According to DFT (r2SCAN), Cr4B (P63mc) has a calculated bandgap energy of 0.16 eV. According to DFT (r2SCAN), MgBe2H6 (P21) has a ρ of 1.04 g/cm³, an energy relative to the most stable decomposition products of 9 meV per atom and a cohesive energy of the solid of 2.73 eV/atom. According to r2SCAN+rVV10, Cl2O5F2 (P212121) has a net magnetic moment μ of 0.00 Bohr magnetons per atom. According to r2SCAN+U+rVV10, FeAsO4 (C2221) has a shear modulus of 14 GPa and a modulus of elasticity of 31 GPa. According to DFT (r2SCAN), ScLa2As (I4/mmm) has a highest magnetic moment on any atom of 0.49 μ_B, a magnetization of 0.15 T, an absolute spin polarisation at the Fermi level of 23 % and an energy of the lowest non-ferromagnetic order relative to the ferromagnetic state of 27.3 meV per magnetic atom. At the DFT (r2SCAN) level, LiCo6P4 (P-6m2) shows a shear modulus of 112 GPa and a modulus of elasticity of 284 GPa. At the DFT (r2SCAN) level, CaNiN2 (Pccm) shows an E_form of -0.54 eV/atom. At the r2SCAN+U level, the Ni6HgO7 (01-15) surface (P-3m1) shows a surface energy per unit area of 1.08 J m⁻².